the thermal ALD cycle NbBr5 → purge → SiH3Cl → purge for NbSi2 on the Si-terminated (10-12) surface of NbSi2 (doses: 10 Pa for 2 s then 100 Pa for 10 s, with 5 s purges) was studied in a mean-field microkinetic model on RPBE//rev-vdW-DF2 (worse than guessing on published processes) (remark: this model missed its lab check; some by-products' volatility is assumed; saturation is unsure, as dense layers rebuild the surface; no growth of NbSi2; that may be false, as this functional puts deposition too far uphill; not yet steady), where its net growth per cycle (GPC) of Nb at 100 °C equals -0.025 atoms/nm² and its net growth per cycle (GPC) of Si at 100 °C equals -0.095 atoms/nm².